According to PBEsol on HSE06 geometries, N on O's site in monoclinic HfO2 (space group P21/c) (charge +2, spin 1/2, on the O site with 3 Hf at a mean 2.08 Å, about C1 symmetry, nucleus: Hf with 6 O at 2.03 to 2.28 Å and 1 N at 2.14 Å, 2.14 Å from the atom with the most spin) (remark: the isotropic part lacks core polarization) has an isotropic ¹⁷⁷Hf hyperfine coupling a of -7.27 MHz and an axial ¹⁷⁷Hf hyperfine coupling b (A∥ = a + 2b) of 0.95 MHz.